* GaPd<sub>2</sub>Ba (space group Pmmn, no. 59): r2SCAN+rVV10 shear modulus of elasticity 20 GPa, Young's modulus 54 GPa
* CuMg<sub>2</sub>Ba (space group Cmcm, no. 63): r2SCAN shear modulus of elasticity 16 GPa, Young's modulus 40 GPa